First-principles data

[DFT-LDA] tetragonal FePtPd3Ni3 (P-4m2), shear strain of +2.25% between the [001] and [100] directions: electronic DOS in a window of about ±0.2 eV centered on the Fermi energy = 1.317 states/eV per atom, spin polarisation near the Fermi level = -66.22 %, highest spin magnetic moment among all atomic sites = 3.174 Bohr magnetons